DFT results

Calculations on ReMoN2O2 [Pc] (P = 6 GPa) with PBE yield a maximum first-shell Mo–neighbour separation r_max of 2.132 Å and a volume strain ε_V of -2.127 %.
Calculations on CuAlCl2Br2 [Cm] ([010] axis strained uniaxially by -1%) with PBE+D3(BJ) yield an electron effective mass m* of 0.39 m₀.
Calculations on SiGe [P3m1] with r2SCAN yield an incompressibility of 85 GPa.
With SevenNet-0 (machine-learned potential), we obtain for La2Fe3AuSi4 [P-4m2] (remark: not the ground state) a lowest Γ-point phonon frequency excluding acoustic modes (imaginary reported as negative) of 51.37 cm⁻¹.